Calculated properties

chromium substituted on the hafnium site at the 180° domain wall on (010) in ferroelectric Pca2_1 Hf$_{0.5}$Zr$_{0.5}$O$_{2}$, Pbca-type DW (tetragonal-mode reversal, no polar-layer shift), alternating (001) cation planes, charge state -1, defect site (0, 0, 0) of the nonpolar parent, 53 Å² of DW per defect; r²SCAN+rVV10; shortest bond length of Cr at its most favourable position at the domain wall 1.93 Å; Bader atomic charge of Cr in the minimum-energy configuration at the domain wall 1.88 e; magnetic moment of Cr (at its best place at the wall) 2.75 μB; shortest bond length of Cr in the energetically favored domain 1.93 Å; AIM charge of Cr (Bader partitioning) in the domain of lowest energy 1.88 e; magnetic moment of Cr (in its preferred domain) 2.74 μB